Simulation summary

| Compound | Symmetry | System | Theory | Remark | Result |
|---|---|---|---|---|---|
| Cu3Cd | Pm-3m | - | optB88-vdW | - | volume 14.2 Å³ per atom |
| Cd4SSe2Te | I-42m | - | WC | doubtful: it includes the strain energy of another functional's geometry | formation energy -0.52 eV per atom |
| orthorhombic Hf2 N4 V1 Zr1 | Pmm2, No. 25 | - | DFT-PBEsol | - | formation energy -1.60 eV per atom |
| tetragonal Cu1 Pd3 Zn2 | P4/mmm, No. 123 | - | OFR2 | - | density of states within about 0.4 eV of the Fermi level 0.281 states/eV per atom |
| tetragonal Ca2 Hg1 N1 P1 | P4/mmm, No. 123 | - | hybrid DFT (HSE06) | - | formation energy -0.55 eV per atom |
| BaGaAlSe4 | P4/nbm | -1.5% biaxial strain in the (001) plane | rev-vdW-DF2 | - | volume 28.9 Å³ per atom |
| rhombohedral As1 B2 In5 Sb6 | R3m, No. 160 | - | DFT (r2SCAN) | - | density 5.677 g/cm³; mean distance to the nearest neighbour 2.568 Å; lattice constant a 4.332 Å; lattice constant c 75.64 Å; mean distance from the B site to its 4 nearest neighbours 2.485 Å |
| hexagonal Ba1 Mg3 | P63/mmc, No. 194 | - | PET-OMAD-S (machine-learned potential) | - | volume 31.5 Å³ per atom |